DFT results

1. trigonal Al$_{3}$SiCN$_{3}$ (space group P3m1), scandium on the silicon site (Sc$_{Si}$): r²SCAN FWHM of the defect emission band at 300 K 0.51 eV, defect Huang-Rhys factor S 6.9
2. orthorhombic RhVO$_{4}$ (space group Cmcm), germanium on the vanadium site (Ge$_{V}$): r²SCAN FWHM of the defect emission band at 300 K 0.16 eV
3. rhombohedral PbTiO$_{3}$ (space group R3m), thallium on the lead site (Tl$_{Pb}$): r²SCAN FWHM of the defect emission band at 300 K 0.50 eV, defect Huang-Rhys factor S 13.8
4. 3C-SiC (space group F-43m), scandium on the silicon site (Sc$_{Si}$): r²SCAN FWHM of the defect emission band at 300 K 0.43 eV, defect Huang-Rhys factor S 4.9